Computed values

Q: What does MACE-MPA-0+D3(BJ) (machine-learned potential) give for hexagonal Na2CO3?
A: The formation energy is -1.93 eV per atom.
In experiments on Na2CO3 (C2/m), the formation enthalpy is -1130.7 kJ/mol (298.15 K).

Task: estimate the PET-MAD-S 1.6 (machine-learned potential) result for Sc2AlGa3As6 (P31m).
Answer: formation energy -0.62 eV per atom